DFT results

* cubic palladium (Fm$\bar{3}$m), -3% equibiaxial strain in (001): AM05 average DOS within approximately ±0.2 eV of the Fermi level 2.075 states/eV per atom, mean Fermi speed 3.011 10⁵ m/s
* tetragonal SnHgSeTe (P4/mmm): PBEsol average DOS within approximately ±0.2 eV of the Fermi level 0.375 states/eV per atom, mean Fermi speed 6.540 10⁵ m/s
* Mg2MoN2F (P-6m2): LDA average DOS within approximately ±0.2 eV of the Fermi level 0.284 states/eV per atom
* trigonal GeV$_{2}$C$_{2}$Sn (P3m1): PBEsol average DOS within approximately ±0.2 eV of the Fermi level 0.887 states/eV per atom